DFT results

1. zinc-blende SiGe: r2SCAN meta-GGA energy relative to the R-3m structure 5.13 meV/atom
2. TiS [F-43m]: PW91 (remark: doubtful: it includes the strain energy of another functional's geometry) energy relative to the R-3m structure 374.4 meV/atom
3. GST124 [R3m, rhombohedral]: LDA (VWN) (remark: doubtful: it includes the strain energy of another functional's geometry) energy relative to the R-3m structure -89.97 meV/atom
4. calcium disilicide [I4₁/amd, tetragonal]: TPSS (remark: doubtful: it includes the strain energy of another functional's geometry) energy relative to the R-3m structure 30.95 meV/atom
5. TiZrO₄ [I4₁/a, tetragonal]: r2SCAN meta-GGA (remark: doubtful: it includes the strain energy of another functional's geometry) energy relative to the R-3m structure -178.5 meV/atom
6. HfSnO₄ [Cmmm, orthorhombic]: MACE-MPA-0 (machine-learned potential) energy relative to the R-3m structure -125.2 meV/atom
7. B4 magnesium oxide: WC (remark: doubtful: it includes the strain energy of another functional's geometry) energy relative to the R-3m structure 54.86 meV/atom
8. Mg3ZnO4 [Pm-3m]: rigid-ion Morse (force field) energy relative to the R-3m structure 1.58 meV/atom